Computed values

compound, space group, functional, result
Cl8Mn3Na, C2/m, HSE06, calculated Eg (direct) 2.10 eV
CdMgS4Zn2, I-4, HSE06, calculated Eg (direct) 3.23 eV; calculated energy gap including spin-orbit interaction 3.20 eV
Br4CsSTa, C2, HSE06, calculated Eg (direct) 3.35 eV; calculated energy gap including spin-orbit interaction 3.17 eV
GeTe4Zr, Cmc21, HSE06, calculated Eg (direct) 0.91 eV
Fe2O5Sr3, Immm, HSE06, calculated Eg (direct) 2.31 eV; calculated energy gap including spin-orbit interaction 2.06 eV
GeS6Si2, C2/c, HSE06, calculated Eg (direct) 2.80 eV
Ag2BeSe4Sn, I-42m, HSE06, calculated Eg (direct) 0.73 eV
AlO3Sb, R-3, HSE06+D3, calculated Eg (direct) 4.67 eV; calculated energy gap including spin-orbit interaction 3.67 eV; mass per unit volume 4.91 g/cm3; formation energy with respect to competing phases 8 meV per atom